1. F4 Ga1 H2 K3 (C2/m): DFT-PBEsol calculated band gap 5.48 eV
2. ordered Cd₀.₇₅Hg₀.₂₅Se (Pm3̄m): r²SCAN+D3(BJ) density of states within about 0.2 eV of the Fermi level 0.175 states/eV per atom